rhombohedral IrF3(11-20) slab in R-3c, No. 167, 7.4 Å thick by HISS+SOC -> calculated smallest direct gap 3.155 eV